{"formula": "Co2(OH)3Br", "sg": "R-3m", "xc": "PBE", "density [g/cm³]": 3.96, "energy above competing phases [meV/atom]": 100, "cohesive energy [eV/atom]": 3.84}